Calculated properties

CrMo3Nb4 (P4/mmm), (110) surface plane, 4.5 Å film | MACE-MPA-0 (machine-learned potential) | surface energy: 2.27 J/m2
Mo4TaW3 (Immm), (010) surface plane, 8.9 Å film | HISS (remark: doubtful: it includes the strain energy of another functional's geometry) | surface energy: 3.69 J/m2
In6PSb5 (C2), (100) surface, 13.6 Å film | DFT-HSE06 (remark: doubtful: it includes the strain energy of another functional's geometry) | surface energy: 0.41 J/m2
PtRh2V (Ama2), (100) surface plane, 8.6 Å film | MS1 (remark: doubtful: it includes the strain energy of another functional's geometry) | surface energy: 2.41 J/m2
AsIrTe (P21/c), (001) surface plane, 12.4 Å film | DFT-HSE06 (remark: doubtful: it includes the strain energy of another functional's geometry) | surface energy: 1.01 J/m2
BiInS3 (Pnma), (001) surface plane, 6.5 Å film | HISS (remark: doubtful: it includes the strain energy of another functional's geometry) | surface energy: 0.09 J/m2
Al6Cu3Rh (P3m1), (11-20) surface plane, 8.3 Å film | DFT-r2SCAN | surface energy: 1.42 J/m2
Pt2RuSc3 (P4/mmm), (110) surface plane, 4.6 Å film | HSEsol (remark: doubtful: it includes the strain energy of another functional's geometry) | surface energy: 1.76 J/m2
Hf4MoPd3 (P4/mmm), (110) surface, 4.6 Å film | HSE12s (remark: doubtful: it includes the strain energy of another functional's geometry) | surface energy: 1.76 J/m2
AuSn2Sr (Cmcm), (001) surface plane, 4.6 Å film | DFT-r2SCAN | surface energy: 0.65 J/m2
La6RhSn2 (P-62m), (10-10) surface plane, 22.0 Å film | SOGGA (remark: doubtful: it includes the strain energy of another functional's geometry) | surface energy: 0.99 J/m2
Ta3Cu2Al3 (P3m1), (11-20) surface, 4.4 Å film | DFT-r2SCAN | surface energy: 1.74 J/m2
NV2Zn (R-3m), (11-20) surface plane, 8.6 Å film | DFT-PBEsol | surface energy: 2.54 J/m2
Ac4CoCl5 (Immm), (100) surface, 6.0 Å film | DFT-r2SCAN | surface energy: 0.53 J/m2
AuRbSe3U (Cmcm), (110) surface plane, 4.0 Å film | DFT (LDA) (remark: doubtful: it includes the strain energy of another functional's geometry) | surface energy: 0.71 J/m2
CuPdBiSe3 (P212121), (010) surface, 7.9 Å film | optB88-vdW (remark: doubtful: it includes the strain energy of another functional's geometry) | surface energy: 0.61 J/m2
BiZr (P4/nmm), (110) surface plane, 11.2 Å film | rMS-RPBEl (remark: doubtful: it includes the strain energy of another functional's geometry) | surface energy: 0.69 J/m2
CuInPd2 (I4/mmm), (100) surface plane, 10.1 Å film | DFT-PBEsol | surface energy: 1.55 J/m2
Br6IrNaRb2 (P-3m1), (10-10) surface plane, 6.4 Å film | DFT-HSE06 | surface energy: 0.08 J/m2
Ta5Mo2 (C2/m), (001) surface, 7.2 Å film | optB88-vdW (remark: doubtful: it includes the strain energy of another functional's geometry) | surface energy: 3.15 J/m2
Ni2SbZr2 (P4/mbm), (101) surface plane, 9.6 Å film | MACE-MPA-0 (machine-learned potential) | surface energy: 1.57 J/m2
Mo3Ta4 (R3m), (11-20) surface plane, 6.8 Å film | DFT-PBEsol | surface energy: 2.95 J/m2
MgN2V (R-3m), (10-10) surface plane, 5.0 Å film | r2SCAN+D3(BJ)-ATM (remark: doubtful: it includes the strain energy of another functional's geometry) | surface energy: 2.51 J/m2
CaGe2PtSi (I4mm), (100) surface plane, 13.1 Å film | DFT-PBEsol | surface energy: 0.89 J/m2
AlCr2 (P-3m1), (10-10) surface plane, 7.0 Å film | DFT-r2SCAN | surface energy: 3.42 J/m2
TaIrO4 (C2/m), (100) surface, 5.9 Å film | DFT-PBEsol | surface energy: 0.98 J/m2
Mg2Zn3Se5 (I-4m2), (100) surface, 8.1 Å film | DFT-HSE06 | surface energy: 0.40 J/m2
Al4CuNi2Pt (P4mm), (110) surface plane, 6.2 Å film | r2SCAN+rVV10 | surface energy: 1.66 J/m2
Co2GaV (Fm-3m), (110) surface plane, 6.0 Å film | DFT-r2SCAN (remark: doubtful) | surface energy: 2.47 J/m2
Ca2GeS4 (Fddd), (010) surface plane, 12.1 Å film | DFT-PBEsol | surface energy: 0.61 J/m2
V2W (P63/mmc), (10-10) surface plane, 8.5 Å film | HSE12 (remark: doubtful: it includes the strain energy of another functional's geometry) | surface energy: 3.45 J/m2
AtCaHO (C2/m), (010) surface plane, 6.2 Å film | TM (remark: doubtful: it includes the strain energy of another functional's geometry) | surface energy: 0.43 J/m2